Simulation summary

Calculations on the Ir_Rh defect (5-fold site) in HfRh6Si4 (space group No. 187) (site fraction 1/18) with LDA (remark: doubtful: it includes the strain energy of another functional's geometry) yield a substitution energy of 0.24 eV.
With LDA, we obtain for the W_Ti defect in Ti2GaN (space group No. 194) (site fraction 1/16) (remark: doubtful: it includes the strain energy of another functional's geometry) a substitution energy of 2.27 eV.
With PBEsol, we obtain for Ag substituting for Au in HfAuIn (space group F-43m) (1 in 16) a substitution energy of 1.29 eV.
Calculations on Ti substituting for Si in beta-MoSi2 (space group P6222) (1 in 18) with revTPSS (remark: doubtful: it includes the strain energy of another functional's geometry) yield a substitution energy of 0.79 eV.
With PBEsol, we obtain for the Bi_Sb defect in Zr5FeSb3 (space group No. 193) (site fraction 1/12) a substitution energy of 0.82 eV.
With r²SCAN+rVV10, we obtain for the Hg_In defect in InFeF3 (space group No. 221) (site fraction 1/8) (remark: doubtful: the cells may be in different spin or electronic states, so their differences needn't come from the stated change) a substitution energy of -0.76 eV.
With MACE-MPA-0 (machine-learned potential), we obtain for the Ir_Pt defect in RhPt3Al4 (space group No. 146) (site fraction 1/12) a substitution energy of 0.55 eV.
Calculations on the Bi_Si defect in Co2HfSi2 (space group No. 139) (site fraction 1/10) with HSE06 yield a substitution energy of 4.12 eV.
With r2SCAN, we obtain for the Bi_As defect in aluminium arsenide (site fraction 1/27) a substitution energy of 1.77 eV.
With vdW-DF3-opt1, we obtain for the Si_Ge defect in PdNiGe (space group No. 129) (site fraction 1/8) a substitution energy of -0.55 eV.
With PBEsol, we obtain for the Zn_Pt defect in FeSi-type PtAl (site fraction 1/16) a substitution energy of 1.74 eV.
With r2SCAN, we obtain for the Pd_Au defect (next to 4 Al and 9 Au) in Au7Al5 (space group No. 12) (site fraction 1/21) a substitution energy of -0.92 eV.